Ga1 Pt1 Zn2 (space group P63/mmc) by PET-OMat-S (machine-learned potential) -> formation energy from the elements -0.42 eV/atom
Ga1 Ge2 Sb1 (space group I-42d), at p = 1.5 GPa by GGA-PBEsol (remark: without LO-TO splitting) -> highest Γ-point phonon frequency 280 cm^-1
Mn4Zn3GaSi4 (space group Amm2) by HSE (remark: doubtful) -> formation energy from the elements 0.01 eV/atom
Ti (space group P6/mmm) by r²SCAN -> unit cell dimension a 4.568 Å, length of lattice vector c 2.825 Å, density 4.672 g/cm3, average distance from each atom to its closest neighbor 2.700 Å, d_min(Ti–first shell) 2.637 Å, longest Ti–X distance (X = first-shell neighbor) 2.992 Å [experiment: a = 4.625, c = 2.813 Å (ω, hexagonal, 298 K); Ti (α, hcp, P63/mmc): density 4.51 g/cm³ (293 K)]
Tl2PdHgI6 (space group C2/m) by r²SCAN+SOC -> V/N 40.6 Å³/atom
δ-AuSn (space group P63/mmc), biaxially strained by +1.2% in the (0001) plane by PET-OMat-S (machine-learned potential) -> strain energy 2.071 meV/atom, mean in-plane normal stress in the tension-positive convention 1.176 GPa
Mn2CoAl (space group F-43m), -3% biaxial strain in the (110) plane by r²SCAN (remark: doubtful: the run may have ended in a false, metastable or unconverged electronic or spin state) -> density 6.579 g/cm3, average distance from each atom to its closest neighbor 2.472 Å, d_min(Mn–first shell) 2.467 Å, longest Mn–X distance (X = first-shell neighbor) 2.580 Å
Cd3 Mg2 S1 Se4 (space group R3m), biaxially strained by +0.75% in the (0001) plane by GGA-PBEsol -> V/N 26.8 Å³/atom
Ca1 O6 Se1 Sn1 (space group P312) by GGA-PBEsol -> bulk modulus B 108 GPa
Al1 In1 Li2 S2 Se2 (space group P1) by LDA (remark: doubtful: it includes the strain energy of another functional's geometry) -> formation energy from the elements -1.08 eV/atom
Be1 Cd3 S2 Se2 (space group R3m), biaxially strained by -0.5% in the (10-10) plane by HSE -> calculated minimum direct band gap 1.843 eV
HfAu3 (space group I4/mmm) by MACE-MPA-0 (machine-learned potential) -> C44 64.24 GPa, ν (Hill average) 0.399, longitudinal sound velocity v_l (polycrystalline) 3.327 km s⁻¹, v_t (polycrystal) 1.365 km s⁻¹, θ_D from elastic constants 174.6 K
cubic antiperovskite Li3OI by GGA-PBEsol -> lowest optical phonon frequency at Γ (imaginary shown as negative) 173.2 cm^-1, orientationally averaged electronic relative permittivity ε_r,∞ 4.501, average κ_L at room temperature 3.287 W m⁻¹ K⁻¹, direction-averaged lattice contribution to the thermal conductivity at room temperature with every element isotopically pure 3.310 W m⁻¹ K⁻¹, mean long-wavelength refractive index 2.122, birefringence (n_e − n_o) 0.000
SnCdTe2 (space group P3m1), +3% biaxial strain in the (0001) plane by HSEsol -> calculated minimum direct band gap 0.271 eV
C1 Ge9 Sn2 (space group P3m1) by SevenNet-0 (machine-learned potential) (remark: doubtful: it relaxed to a cell whose proportions differ from the given one's by over 8%) -> bulk modulus B 46 GPa
B2 Mn2 Rh1 (space group Cmmm), shear strain of +1.5% between the [010] and [001] directions by LDA -> net spin moment 0.96 μB per atom
BiScS3 (space group P21/m) by MACE-MPA-0 (machine-learned potential) -> formation energy from the elements -1.14 eV/atom
Au3Ga (space group Pm-3m) by HSE -> density of states N(E) averaged over approximately E_F ± 0.4 eV 0.296 states/eV per atom, frequency of the highest optical mode at Γ in the computed cell 157.9 cm^-1
NiAs-type ScTe (space group P63/mmc), +2% uniaxial strain along [1-100], other dimensions held by r²SCAN (remark: without LO-TO splitting) -> highest Γ-point phonon frequency 204 cm^-1
Mg2SiO4 (space group Fd-3m) by HSE06+BSE -> real part of the complex refractive index at 589 nm with excitonic effects 1.765 [experiment: Mg2SiO4 (olivine): refractive index 1.651 (at 589 nm, mean index)]
Br1 I3 Mg2 (space group Pm), -1.5% axial strain in the [010] direction by r²SCAN+D3(BJ) -> lowest optical phonon frequency at Γ (imaginary shown as negative) 67.03 cm^-1
As2 In5 Sb3 (space group Imm2), -4.5% biaxial strain parallel to (001), zero out-of-plane strain by LDA -> strain energy 50.30 meV/atom, mean in-plane normal stress in the tension-positive convention -6.341 GPa
BaZn2P2 (space group P-3m1) by GLLB-SC -> orientationally averaged effective hole mass (harmonic average) 0.242 m_e
Cu2ZnSnS3Se (space group P1), +2% uniaxial strain along [010], other dimensions held by r²SCAN -> strain energy 2.516 meV/atom, longitudinal stress in uniaxial tension (+) or compression (−) 1.914 GPa